| Crystal | System | Theory | Result |
|---|---|---|---|
| [TiO(C3H3O4)(H2O)3]+ in aqueous media | distorted octahedral, singlet, ligand bound by 2 carboxyl O, protonated at carboxyl O; ligand, in any protonation state: malonate | B3LYP-D4/C-PCM with no outer waters | O-H bond length of the most positive H 0.972 Å; zero-point energy 376.4 kJ/mol; coordination number of Ti 6 |
| [Cr(C6H5O7)(OH)(H2O)2]⁻ dissolved in water | octahedral, quartet, ligand bound by 1 alcohol O and 2 carboxyl O, protonated at carboxyl O; ligand, in any protonation state: citrate | B3LYP-D4/C-PCM with no outer waters | O-H bond length of the most positive H 0.972 Å; zero-point energy 475.3 kJ/mol; coordination number of Cr 6 |
| aqueous-phase [MoO(C6H5O7)(H2O)2] | distorted octahedral, doublet, ligand bound by 1 alcohol O and 2 carboxyl O, protonated at carboxyl O; ligand, in any protonation state: citrate | B3LYP-D4/C-PCM with no outer waters | O-H bond length of the most positive H 0.974 Å; zero-point energy 450.6 kJ/mol; coordination number of Mo 6 |
| aqueous [Ga(C5H8NO2)(H2O)4]²⁺ | octahedral, singlet, ligand bound by 1 amine N and 1 carboxyl O; ligand, in any protonation state: L-prolinate | B3LYP-D4/C-PCM with no outer waters | O-H bond length of the most positive H 0.974 Å; zero-point energy 623.6 kJ/mol; coordination number of Ga 6 |
| [TaO(C3H2O4)(OH)3]2- in aqueous media | distorted octahedral, singlet, ligand bound by 2 carboxyl O; ligand, in any protonation state: malonate | B3LYP-D4/C-PCM with no outer waters | O-H bond length of the most positive H 0.968 Å; zero-point energy 248.1 kJ/mol; coordination number of Ta 6 |
| aqueous-phase [Ru(C2H4NO2)2(OH)(H2O)] | octahedral, doublet, ligand bound by 2 amine N and 2 carboxyl O; ligand, in any protonation state: glycinate | B3LYP-D4/C-PCM with no outer waters | O-H bond length of the most positive H 0.972 Å; zero-point energy 476.8 kJ/mol; coordination number of Ru 6 |
| [HfCl3(H2O)4]+ in aqueous media | seven-coordinate pentagonal bipyramid, singlet spin state | B3LYP-D4/C-PCM with no outer waters | O-H bond length of the most positive H 0.973 Å; zero-point energy 268.6 kJ/mol; coordination number of Hf 7 |
| [Ce(C5H7NO4)(H2O)5]+ in aqueous media | square antiprismatic, doublet, ligand bound by 1 amine N and 2 carboxyl O; ligand, in any protonation state: L-glutamate | B3LYP-D4/C-PCM with no outer waters | O-H bond length of the most positive H 0.970 Å; zero-point energy 648.8 kJ/mol; coordination number of Ce 8 |
| [Rh(NH2OH)(H2O)5]³⁺(aq) | octahedral, singlet, ligand bound by 1 amine N, protonated at O on N; ligand, in any protonation state: hydroxylamine | B3LYP-D4/C-PCM with no outer waters | O-H bond length of the most positive H 0.976 Å; zero-point energy 458.3 kJ/mol; coordination number of Rh 6 |